compound & symmetry & system & theory & remark & result & observed \\
\hline
tungsten phosphide (WP) & I4$_1$md & - & rev-vdW-DF2 & - & DOS within ~0.2 eV of E$_F$ 0.538 states/eV per atom; mean magnitude of the group velocity on the Fermi surface 4.715 10⁵ m/s & - \\
ordered EuTe$_{0.5}$Se$_{0.5}$ & R-3m & - & r2SCAN+rVV10 & doubtful & DOS within ~0.2 eV of E$_F$ 0.487 states/eV per atom; spin polarization ratio near the Fermi energy 89.15 % & - \\
ordered Ta$_{0.4}$Nb$_{0.6}$C & R-3m & constrained to the Ta$_2$Nb$_3$N$_5$ lattice & r2SCAN meta-GGA & - & DOS within ~0.2 eV of E$_F$ 0.323 states/eV per atom & - \\
NiIrGeSi & Pm & (001)-plane biaxial strain: -1.5% & GGA-PBEsol & - & DOS within ~0.2 eV of E$_F$ 0.341 states/eV per atom; strain energy 6.015 meV/atom; average in-plane stress (σ$_{xx}$ + σ$_{yy}$)/2 (tensile > 0) -4.655 GPa & - \\
PbGe$_4$ & I-4m2 & (001)-plane biaxial strain: +2.4% & r2SCAN meta-GGA & doubtful & DOS within ~0.2 eV of E$_F$ 0.081 states/eV per atom & - \\
zinc silicon nitride (ZnSiN$_2$) & P-6m2 & - & optB86b-vdW & - & DOS within ~0.2 eV of E$_F$ 0.278 states/eV per atom; mean magnitude of the group velocity on the Fermi surface 4.890 10⁵ m/s & - \\
Sn$_2$Cu$_5$Ag & Pm & - & optB88-vdW & doubtful & DOS within ~0.2 eV of E$_F$ 0.275 states/eV per atom & - \\
Ag$_6$AuPd & P4/mmm & (001)-plane biaxial strain: -0.8% & GGA-PBEsol & - & DOS within ~0.2 eV of E$_F$ 0.225 states/eV per atom; strain energy 0.860 meV/atom; average in-plane stress (σ$_{xx}$ + σ$_{yy}$)/2 (tensile > 0) -0.901 GPa & - \\
PbGeBiAs & R3m & -0.75% biaxial strain in the (10-10) plane & DFT-LDA & - & DOS within ~0.2 eV of E$_F$ 0.321 states/eV per atom; mean magnitude of the group velocity on the Fermi surface 10.59 10⁵ m/s; strain energy 1.009 meV/atom; average in-plane stress (σ$_{xx}$ + σ$_{yy}$)/2 (tensile > 0) -0.861 GPa & - \\
NbScAs$_2$Cl$_2$ & P-6m2 & - & GGA-PBE & - & DOS within ~0.2 eV of E$_F$ 0.645 states/eV per atom & - \\
RuCoNiAl6 & Imm2 & - & r2SCAN meta-GGA & - & DOS within ~0.2 eV of E$_F$ 0.531 states/eV per atom & - \\
ZrCuBaO$_4$ & I4mm & external pressure of 4 GPa & GGA-PBEsol & doubtful & DOS within ~0.2 eV of E$_F$ 0.100 states/eV per atom & - \\
rammelsbergite (nickel diarsenide) & Pnnm & (001)-plane biaxial strain: +0.8% & LDA (VWN) & - & DOS within ~0.2 eV of E$_F$ 0.412 states/eV per atom & - \\
B2 W$_{0.5}$Mo$_{0.5}$ & - & - & r2SCAN meta-GGA & - & DOS within ~0.2 eV of E$_F$ 0.515 states/eV per atom & - \\
ZnGeNAs & P3m1 & - & GGA-PBEsol & - & DOS within ~0.2 eV of E$_F$ 0.515 states/eV per atom & - \\
CaPd2As2 & I4/mmm & on the lattice of BaPd2As2 & revPBE & - & DOS within ~0.2 eV of E$_F$ 0.456 states/eV per atom & - \\
PtNbTe$_4$ & P2/m & external pressure of 3 GPa & PBE+D3(BJ) & - & DOS within ~0.2 eV of E$_F$ 0.639 states/eV per atom & - \\
TiTaNb2Ru4 & Amm2 & at 2 GPa & GGA-PBE & - & DOS within ~0.2 eV of E$_F$ 0.943 states/eV per atom & - \\
CuPt$_2$Co & Pmmm & - & SCAN & - & DOS within ~0.2 eV of E$_F$ 0.571 states/eV per atom; mean magnitude of the group velocity on the Fermi surface 4.946 10⁵ m/s; spin polarization ratio near the Fermi energy -38.92 %; largest atomic spin magnetic moment 2.242 μ_B & - \\
Sn$_2$Cu$_3$Ag$_3$ & Pmm2 & - & MS2 & - & DOS within ~0.2 eV of E$_F$ 0.268 states/eV per atom & - \\
VNiSi & F-43m & +4.5% biaxial strain in the (111) plane, other dimensions held & GGA-PBE & - & DOS within ~0.2 eV of E$_F$ 1.353 states/eV per atom; mean magnitude of the group velocity on the Fermi surface 1.238 10⁵ m/s; spin polarization ratio near the Fermi energy 88.05 %; largest atomic spin magnetic moment 0.875 μ_B & - \\
ordered PtGe$_{0.5}$Si$_{0.5}$ & P2$_1$ & - & r2SCAN meta-GGA & - & DOS within ~0.2 eV of E$_F$ 0.285 states/eV per atom & - \\
AlCo$_2$IrTi$_2$ & Amm2 & - & GGA-PBEsol & - & DOS within ~0.2 eV of E$_F$ 0.747 states/eV per atom & - \\
WHfCN & R3m & external pressure of 15 GPa & GGA-PBEsol & - & DOS within ~0.2 eV of E$_F$ 0.295 states/eV per atom; mean magnitude of the group velocity on the Fermi surface 6.805 10⁵ m/s & - \\
Nb2AlC MAX phase & P63/mmc & -2% biaxial strain in the (11-20) plane & GGA-PBEsol & - & DOS within ~0.2 eV of E$_F$ 0.382 states/eV per atom; strain energy 13.17 meV/atom; average in-plane stress (σ$_{xx}$ + σ$_{yy}$)/2 (tensile > 0) -7.536 GPa & - \\
Ni$_6$ZrCaB & P4mm & constrained to the CaZrPt$_6$B lattice & GGA-PBEsol & - & DOS within ~0.2 eV of E$_F$ 0.493 states/eV per atom & - \\
Ru3Ir & Pmm2 & +1.5% biaxial strain in the (010) plane, other dimensions held & LAK & - & DOS within ~0.2 eV of E$_F$ 0.813 states/eV per atom; mean magnitude of the group velocity on the Fermi surface 5.815 10⁵ m/s & - \\
tellurium (Te) & Pm-3m & (110)-plane biaxial strain: +0.75% & MS2 & - & DOS within ~0.2 eV of E$_F$ 0.561 states/eV per atom; strain energy 0.726 meV/atom; average in-plane stress (σ$_{xx}$ + σ$_{yy}$)/2 (tensile > 0) 0.412 GPa & - \\
Al$_2$AgTa & I4/mmm & constrained to the TaNiAl$_2$ lattice & WC & - & DOS within ~0.2 eV of E$_F$ 1.101 states/eV per atom; mean magnitude of the group velocity on the Fermi surface 2.326 10⁵ m/s & - \\
WVC2 & Pmm2 & - & r2SCAN meta-GGA & - & DOS within ~0.2 eV of E$_F$ 0.716 states/eV per atom; mean magnitude of the group velocity on the Fermi surface 3.018 10⁵ m/s & - \\
HfCoNiSi2 & I-4m2 & +1.2% shear strain between [001] and [110] & GGA-PBEsol & - & DOS within ~0.2 eV of E$_F$ 0.693 states/eV per atom; spin polarization ratio near the Fermi energy 5.18 %; largest atomic spin magnetic moment 0.285 μ_B; strain energy 0.629 meV/atom; τ 1.305 GPa & - \\
FePd$_3$ & Pm-3m & constrained to the Ni$_3$Fe lattice & DFT-LDA & - & DOS within ~0.2 eV of E$_F$ 1.064 states/eV per atom; mean magnitude of the group velocity on the Fermi surface 3.041 10⁵ m/s; spin polarization ratio near the Fermi energy -45.29 %; largest atomic spin magnetic moment 2.573 μ_B & unstrained FePd3 (Cu3Au type, Pm-3m): ordered moment = 2.7 μB (for Fe) \\